Computed values

r²SCAN gives a (130)-oriented surface of Sr2ZnSbP [Cmc21] a surface energy of 0.67 J/m2.
rev-vdW-DF2 gives titanium trisulfide [P21/m] a magnetic moment of 0.00 μB/atom.
r²SCAN predicts that a (102)-oriented surface of La3IrSn [Pnma] (remark: perhaps lowered by a distortion) has a surface energy of 0.83 J/m2.
phonons alone in r2SCAN, at 300 K gives Tb2Rh2Ge [C2/c] a mean free path of electrons at 300 K in r2SCAN, with any correction for spin-orbit coupling of 2.2 nm and a phonon-limited resistivity at 300 K in r2SCAN, with any correction for spin-orbit coupling of 98.43 μΩ cm.
r²SCAN predicts that Ba3Ru2O7 [I4/mmm] has a density of 6.98 g/cm³, an energy above competing phases of 10 meV/atom, a cohesive energy of 5.39 eV/atom and a states at Fermi level of 0.17 per eV per atom.
HSE06 with independent particles, at long wavelengths predicts that terbium disulfide [P21/c] (wavelength: 193) has a long-wave refractive index by independent particles on HSE06's bands of 2.80 and a long-wave birefringence by independent particles on HSE06's bands of 0.399.
r²SCAN gives BaLaMgRuO6 [I-4] a volume of 12.7 Å³/atom.
r²SCAN gives a (221)-oriented surface of Sc3In5 [Cmmm] a work function of 4.02 eV.
linear response in LDA predicts that Nb2Ni5 [Ibam] has a largest Stoner factor of 0.56.
perturbation theory (r2SCAN) gives YVNi2Sn2 [R3m] an electronic permittivity, as AMSET was given it of 25.8.
HSE06 gives Sr2Ru3O10 [C2] a free path beyond which half of the heat is carried at 300 K by the Boltzmann equation in HSE06 of 13.7 nm and a share of the heat-carrying phonons' scattering that is by four-phonon collisions at 300 K by the Boltzmann equation in HSE06 of 9.2 %.
r²SCAN predicts that CaMg2UN4 [I4/mmm] has a volume of 12.6 Å³/atom.
r2SCAN, of the electrons alone, at long wavelengths predicts that Cu2MgSiSe4 [Pmn21] has a birefringence of 0.104 and a refractive index of 2.653.
r²SCAN gives a (211)-oriented surface of VMo3 [Fm-3m] a work function of 4.01 eV.
HSEsol gives tricalcium tungstate [P21/c] a magnetic moment of 0.00 μB/atom.
r²SCAN gives SrCu4P3 [P4/mmm] a resistivity at 300 K of 20.3 μΩ cm.
r2SCAN, from the elastic constants gives HgCdSeS [R3m] a longitudinal sound speed of a polycrystal of 3.41 km/s, a shear sound speed of a polycrystal of 1.54 km/s and a Debye temperature from the elastic constants of 169 K.
HSE06 gives CdZn4Te4S [I-4] a calculated least direct gap of 2.17 eV.
r²SCAN predicts that tricopper arsenide [Pm-3m] has a spin polarisation of the current, negative for the minority spin of 0.00 %, a lowest plasma frequency of any direction of 7.54 eV, a highest plasma frequency of any direction of 7.54 eV, a resistivity times mean free path of 8.9 10⁻¹⁶ Ω m², a resistivity times mean free path, along the best axis of 8.9 10⁻¹⁶ Ω m² and a resistivity times mean free path, along the worst axis of 8.9 10⁻¹⁶ Ω m².
PBE0 gives Na2MgHf(PO4)2(SO4) [Cc] a calculated band gap of 7.23 eV.
GGA-PBEsol gives La4Bi2Te [I4/mmm] a magnetic moment of 0.00 μB/atom.
r²SCAN predicts that ZrNb2H6 [Immm] has a bulk modulus of 169 GPa.
QSGW with the vertex predicts that AgHg2AlS4 [I-42m] has a band gap by QSGW with the vertex of 1.89 eV and a least direct gap by QSGW with the vertex of 1.89 eV.
strained cells' levels (r2SCAN, without spin-orbit coupling) predicts that Cd2SeS [P3m1] has an electrons' deformation potential of 4.1 eV.
r2SCAN+rVV10 predicts that CaIn7 [Fm-3m] has a volume of 25.6 Å³/atom.
r²SCAN gives Ti3Mn [Fm-3m] a magnetic moment of 0.32 μB/atom.
r2SCAN+U predicts that Y2CrO6 [I-42m] (remark: without LO-TO splitting) has a highest zone-center phonon of 980 cm-1.
r²SCAN gives La3Au3Sb4 [I-43d] a density of 9.32 g/cm³, an energy above competing phases of -69 meV/atom and a cohesive energy of 4.31 eV/atom.
r2SCAN+U predicts that NiSb2O6 [P42/mnm] has a density of 6.58 g/cm³ and an energy above competing phases of -163 meV/atom.
rev-vdW-DF2 predicts that boron monosulfide [P63/mmc] has a magnetic moment of 0.00 μB/atom.
r²SCAN predicts that a (010)-oriented surface of Sc3NbP2 [Pmc21] has a work function of 3.34 eV.
r²SCAN gives Li2HfN2 [P-3m1] a volume of 9.9 Å³/atom.